Calculated properties

Sn<sub>2</sub>SrSe<sub>3</sub> (Immm) (+2.4% strain along [010], no Poisson relaxation) was studied in r2SCAN, where its energy relative to the unstrained cell equals 5.623 meV/atom and its uniaxial stress, positive in tension equals 2.547 GPa.

Within GFN1-xTB (tight binding), SiGe<sub>4</sub>C<sub>3</sub> (I-42m) ((100) in-plane biaxial strain of +1.5%) is found to have an energy relative to the unstrained cell of 4.170 meV/atom and a mean in-plane stress, positive in tension of 2.894 GPa.